Simulation summary

AM05 predicts that ordered Sn0.1Ge0.2Si0.7 (R3m, no. 160) (remark: doubtful: it includes the strain energy of another functional's geometry) has an E_f of 0.07 eV per atom.
SevenNet-l3i5 (machine-learned potential) predicts that Mo2B3 (Imm2, no. 44) has a lowest Γ-point phonon frequency excluding acoustic modes (imaginary reported as negative) of 150.9 1/cm.
BEEF-vdW gives Cs2K2AuCl3 (P4/mmm) a polycrystalline shear modulus in the Voigt-Reuss-Hill approximation of 6.38 GPa, a VRH Young's modulus of 16.32 GPa, a largest normal-mode wavenumber at the simulation cell's Brillouin-zone center of 126.1 1/cm, an excess enthalpy over a mechanical mixture of Pm-3m K4AuCl3 and Pm-3m Cs4AuCl3 of 28.97 meV atom⁻¹, a polycrystalline Poisson's ratio ν (Hill average) of 0.279 and a longitudinal wave speed c_L in a polycrystal of 2.557 km s⁻¹.
PET-OMat-S (machine-learned potential) gives ordered ScAl0.5Ga0.5 (Amm2, no. 38) a largest normal-mode wavenumber at the simulation cell's Brillouin-zone center of 312.4 1/cm.
PET-OMAD-S (machine-learned potential) gives Ba2Ga2O5 (C2/m, no. 12) a B_0 of 96 GPa.
In experiments on Ga0.5In0.5Sb (alloy, F-43m), the band gap is 0.34 eV. DFT-HSE06 gives InGaSb2 (Cm) a theoretical electronic band gap of 0.26 eV.
DFT-PBEsol predicts that Rh5Cu (P4/mmm, no. 123) (under 16 GPa pressure) has a mean atomic volume of 12.5 Å³/atom.
DFT-HSE06 predicts that Cs2H2FCl3 (Fmm2, no. 42) ([100] axis strained uniaxially by -2.4%) has a theoretical minimum direct band gap of 6.224 eV.
DFT-r2SCAN predicts that Lu2N (I41/amd) has an electronic DOS in a window of about ±0.2 eV centered on the Fermi energy of 0.844 states/eV per atom.
DFT-PBEsol gives NbPt2Zn3 (P4/mmm, no. 123) (fixed NbNi2Zn3 cell) a basal-plane resistivity due to electron-phonon scattering at room temperature of 7.530 μΩ·cm, a c-axis ρ_e-ph at room temperature of 10.41 μΩ·cm, an electron-phonon interaction constant lambda of 0.224 and an electronic mean free path at room temperature of 23.34 nm.
r2SCAN+D4 predicts that BeCdSe2 (I-42d) has an average electronic part of the relative permittivity of 6.155, a mean long-wavelength refractive index of 2.481 and a double refraction (n_e − n_o) of -0.092.
DFT-HSE06 predicts that Al2BP3 (I-4m2, no. 119) has a mean atomic volume of 17.3 Å³/atom.